Calculated properties

In_P near the Al<sub>2</sub>O<sub>3</sub>/In-terminated InP(001) interface, 4.7 Å into the InP from interface 2, the lower cation-terminated (001) face of InP against Al2O3, at a site bonded to 4 In by hybrid DFT (HSE06) (remark: one site in one model; includes a wider rearrangement of the stack; not converged with the cell's size; this method missed its lab check) -> trap energy E<sub>T</sub> − E<sub>V</sub> for the +4/+3 transition, with respect to the InP valence band 0.29 eV, thermodynamic transition level (+4/+3), energy below the conduction band edge of InP 1.04 eV, Fermi level above the amorphous Al<sub>2</sub>O<sub>3</sub> VBM at which charge states +4 and +3 have equal formation energy 1.55 eV, thermodynamic transition level (+4/+3), energy below the conduction band minimum of amorphous Al<sub>2</sub>O<sub>3</sub> 3.88 eV, trap energy E<sub>T</sub> − E<sub>V</sub> for the +3/+2 transition, with respect to the InP valence band 0.40 eV, thermodynamic transition level (+3/+2), energy below the conduction band edge of InP 0.92 eV